Calculated properties

La2IrZn2 (C2/m) / r2SCAN meta-GGA / stiffness matrix element C44 29.3 GPa / stiffness matrix element C55 24.8 GPa / stiffness matrix element C66 15.7 GPa / stiffness matrix element C15 -0.7 GPa / stiffness matrix element C25 5.9 GPa / stiffness matrix element C35 3.6 GPa